DFT results

Mo on Si's site in TiSi2 [Fddd] (rich limits set by the pure elements or spontaneous vacancies, ignoring other compounds) was studied in DFT (r2SCAN) (remark: not checked against measurements), where its E_sol(Mo), Ti-rich, μ_Mo = E_bulk(Mo) equals 0.86 eV and its E_sol(Mo), Si-rich, μ_Mo = E_bulk(Mo) equals 1.65 eV.
Within HSE06 on r2SCAN geometries, an interstitial Ru in 42% H a-SiC:H (charge state q = 0, lowest-energy site per supercell, averaged over supercells) (remark: not checked against measurements; the glass is a bond-switching model) is found to have a solution energy (atomic Ru reference) of -4.53 eV.
Within r2SCAN+rVV10 on rescaled r2SCAN geometries, N trapped at a vacancy in Al [Fm-3m] (N next to 4 Al, including the vacancy's formation, N taken from NH3 with release of H2) (remark: not checked against measurements; a site further from the vacancy may bind it more) is found to have a solution energy E_sol excluding zero-point energy of 0.92 eV and a solution energy with zero-point vibrational energy (ZPVE) evaluated at the r2SCAN level of 0.51 eV.
a single Cu interstitial in densified amorphous SiO2 (charge +2, Fermi level at the gap centre, ⟨lowest-energy site⟩ averaged over the simulation cells) was studied in DFT (r2SCAN) (remark: not checked against measurements; the glass is a bond-switching model), where its formation energy with μ_Cu = E(bulk Cu) equals 4.59 eV and its solution energy (atomic Cu reference) equals 0.70 eV.
B bound to the Al vacancy in TiAl [No. 123] (B adjacent to 8 Ti and 4 Al, including the cost of creating the vacancy, alpha-rhombohedral boron as B source, elemental reservoir for the removed Al) was studied in DFT (r2SCAN) (remark: not checked against measurements; run without spin, though r2SCAN would give the crystal moments), where its solution energy E_sol excluding zero-point energy equals 1.78 eV.
Within RPBE on rescaled r2SCAN geometries, C bound to the Ir vacancy in IrSi [No. 62] (C coordinated by 3 Si and 1 Ir, vacancy formation energy included, C referenced to diamond and removed Ir to elemental Ir) (remark: not checked against measurements) is found to have a solution energy E_sol excluding zero-point energy of 3.58 eV.
Within DFT (r2SCAN), Cl trapped at a vacancy of Ni in Ni3Al [Pm-3m] (Cl next to 4 Ni and 4 Al, including the vacancy's formation, Cl taken from HCl with release of H2, removed Ni referred to the pure element) (remark: not checked against measurements; run without spin, though r2SCAN would give the crystal moments) is found to have a solution energy E_sol excluding zero-point energy of 3.23 eV and a ZPE-corrected solution energy of 3.23 eV.
a single interstitial Ge atom in a-InGaZnO4 (charge +4, Fermi level at the gap centre, ⟨lowest-energy site⟩ averaged over the simulation cells) was studied in HSE06 on r2SCAN geometries (remark: not checked against measurements; a learned potential made the glass), where its solution energy (atomic Ge reference) equals -8.56 eV.
One N2 molecule in hydrogenated amorphous silicon carbon nitride (SiCN:H) with 21 at.% H (model composition Si46N32C26H28) (site of lowest insertion energy in one supercell, nearest atom of the unperturbed glass 2.36 Å from its center, tightest contact N–H 2.20 Å) was studied in PBE0-D3(BJ) on r2SCAN+rVV10 geometries (remark: not checked against measurements; the glass is a bond-switching model; for the intact gas, which may also react with the glass), where its incorporation energy E_inc (free-gas reference, negative means bound) equals -0.28 eV.
O bound to the Ta vacancy in TaN [No. 189] (minimum-energy V_Ta site, O neighbors: 3 Ta + 6 N, incl. E_f(V_Ta), μ_O from O2(g), μ_Ta from elemental Ta) was studied in RPBE on rescaled r2SCAN geometries (remark: not checked against measurements), where its solution energy E_sol excluding zero-point energy equals 0.50 eV and its solution energy with zero-point vibrational energy (ZPVE) evaluated at the r2SCAN level equals 0.57 eV.
Within PBE0-D3(BJ) on r2SCAN+rVV10 geometries, one Ne atom in amorphous Nb2O5 (at one cell's lowest site, centred 2.88 Å from the nearest atom of the undisturbed glass, closest contact Ne to O 2.89 Å) (remark: not checked against measurements; a learned potential made the glass) is found to have an incorporation energy E_inc (free-gas reference, negative means bound) of -0.08 eV.
O bound to the Rh vacancy in RhSi [No. 62] (O coordinated by 3 Si, vacancy formation energy included, O from H2O releasing H2, removed Rh referenced to elemental Rh) was studied in r2SCAN+rVV10 on rescaled r2SCAN geometries (remark: not checked against measurements), where its solution energy E_sol excluding zero-point energy equals 2.70 eV and its solution energy with zero-point vibrational energy (ZPVE) evaluated at the r2SCAN level equals 2.49 eV.